DFT results

Calculations on CaGaTeBr₃ [P3m1, #156] (temperature: 300, doping: 19) with a relaxation time of 10 fs in r2SCAN with spin-orbit coupling yield a maximum n-type power factor at 300 K (τ = 10 fs) of 21.6 μW/(cm K²) and a peak thermoelectric power factor (PF) for holes at 300 K with a constant relaxation time of 10 fs of 3.6 μW/(cm K²). With a relaxation time of 10 fs in r2SCAN with spin-orbit coupling, we obtain for HfOS (hafnium oxysulfide) [R3̄m, #166] (temperature: 300, doping: 20) a maximum n-type power factor at 300 K (τ = 10 fs) of 17.6 μW/(cm K²) and a peak thermoelectric power factor (PF) for holes at 300 K with a constant relaxation time of 10 fs of 12.0 μW/(cm K²).